First-principles data

time-dependent LDA run on D1a WNi4 finished: main peak of electron energy loss by TDDFT = 27.3 eV
time-dependent LDA run on Hf3N4 (hafnium(IV) nitride) (C2/m) finished: main peak of electron energy loss by TDDFT = 22.2 eV
time-dependent r2SCAN run on FeIr (Pm-3m) finished: main peak of electron energy loss by TDDFT = 29.7 eV
time-dependent LDA run on Ba2H2S (P-3m1) finished: main peak of electron energy loss by TDDFT = 23.9 eV
time-dependent LDA run on LiZr2S4 (P2/m) finished: main peak of electron energy loss by TDDFT = 20.0 eV
time-dependent LDA run on BP5 (Amm2) finished: main peak of electron energy loss by TDDFT = 19.7 eV
time-dependent LDA run on KCaPt6B2 (P6/mmm) finished: main peak of electron energy loss by TDDFT = 31.1 eV
time-dependent LDA run on RbBS4 (C2/c) finished: main peak of electron energy loss by TDDFT = 20.8 eV
time-dependent LDA run on Os3Be (P63/mmc) finished: main peak of electron energy loss by TDDFT = 29.4 eV
time-dependent LDA run on GeSiS4 (I-4) finished: main peak of electron energy loss by TDDFT = 19.2 eV